{"formula": "the reactant complex of the gas-phase ligand exchange PtF6 + AlH3 → PtHF5 + AlH2F", "case": "triplet", "xc": "r2SCAN-D4//ωB97X-D3(BJ)", "remark": "not checked against measurements; strong spin-orbit coupling is left out", "298 K enthalpy referenced to the isolated reactants [kJ/mol]": -296.8}
{"formula": "the product complex of the gas-phase abstraction Mo(PhEt)2 + OH → Mo(cyclo[C(CHCH3)CHCHCHCHCH])(PhEt) + H2O", "case": "doublet; PhEt: ethylbenzene", "xc": "PW6B95-D3(BJ)//ωB97X-D3(BJ)", "remark": "not checked against measurements", "298 K enthalpy referenced to the isolated reactants [kJ/mol]": -142.2}
{"formula": "reactant complex of the gas-phase reaction Ru(C6H6)(chd) + Si(O)(OSiH3)3 → Ru(cyclo[CH2CHCHCHCHCH])(C6H6) + Si(OH)(OSiH3)3", "case": "doublet; second reactant: a molecular model of a non-bridging oxygen, which is an Si-O radical; surface modeled: silica; chd: 1,3-cyclohexadiene", "xc": "ωB97M-V//ωB97X-D3(BJ)", "remark": "not checked against measurements", "298 K enthalpy referenced to the isolated reactants [kJ/mol]": -210.2}
{"formula": "the product complex of the gas-phase protolysis WCl5 + N2H4 → W(NH2NH)Cl4 + HCl", "case": "doublet", "xc": "ωB97M-V//ωB97X-D3(BJ)", "remark": "not checked against measurements; strong spin-orbit coupling is left out", "298 K enthalpy referenced to the isolated reactants [kJ/mol]": -75.5}
{"formula": "reactant complex of the gas-phase reaction Si(CH3)3(N(CH3)2) + cyclo[OSiH2OSiH2OSiH2] → Si(CH3)3(OSiH2OSiH2OSiH2N(CH3)2)", "case": "singlet; second reactant: a molecular model of a siloxane ring of three Si; surface modeled: silica", "xc": "PW6B95-D3(BJ)//ωB97X-D3(BJ)", "remark": "not checked against measurements", "298 K enthalpy referenced to the isolated reactants [kJ/mol]": -24.6}
{"formula": "intermediate of the gas-phase silylation Ru(EtCp)2 + SiH4 → Ru(EtCp)(SiH3) + EtCpH", "case": "singlet, whose only reacting bonds are the old Ru-C and the new Ru-Si; EtCpH: 1-ethylcyclopentadiene", "xc": "PW6B95-D3(BJ)//ωB97X-D3(BJ)", "remark": "not checked against measurements", "298 K enthalpy referenced to the isolated reactants [kJ/mol]": 114.6}
{"formula": "the reactant complex of the gas-phase ligand exchange NbCl5 + AlH(CH3)2 → NbHCl4 + Al(CH3)2Cl", "case": "singlet", "xc": "r2SCAN-D4//ωB97X-D3(BJ)", "remark": "not checked against measurements", "298 K enthalpy referenced to the isolated reactants [kJ/mol]": -71.3}
{"formula": "pre-reaction complex of the gas-phase protolysis MoOF₄ + N₂H₄ → MoO(NH₂NH)F₃ + HF", "case": "in the singlet electronic state", "xc": "PBE0-D3(BJ)//ωB97X-D3(BJ)", "remark": "not checked against measurements", "298 K enthalpy referenced to the isolated reactants [kJ/mol]": -92.8}